First-principles data

Y4BSeS2 (space group Cmmm) by r2SCAN => theoretical density 4.894 g/cc, mean nearest-neighbour (NN) spacing 2.692 angstrom, a-axis length 7.972 angstrom, lattice parameter b 11.12 angstrom, unit cell dimension c 3.898 angstrom, mean interatomic distance between selenium and its 6 nearest neighbouring atoms 2.965 angstrom
CdSn5Te2S4 (space group C2/m) by r2SCAN => theoretical density 5.678 g/cc, mean nearest-neighbour (NN) spacing 2.855 angstrom, a-axis length 7.261 angstrom, lattice parameter b 12.71 angstrom, unit cell dimension c 7.270 angstrom, conventional unit-cell parameter β 108.3 deg
Mg3ZrTa2Zn3Sn3 (space group P-1) by PBEsol => theoretical density 8.184 g/cc, mean nearest-neighbour (NN) spacing 2.871 angstrom, a-axis length 5.851 angstrom, lattice parameter b 5.885 angstrom, unit cell dimension c 7.252 angstrom, mean interatomic distance between zirconium and its 12 nearest neighbouring atoms 2.985 angstrom
OsRu2Pd4 (space group C2/m) by r2SCAN => theoretical density 13.56 g/cc, mean nearest-neighbour (NN) spacing 2.642 angstrom, a-axis length 8.622 angstrom, lattice parameter b 3.813 angstrom, unit cell dimension c 6.159 angstrom, conventional unit-cell parameter β 98.24 deg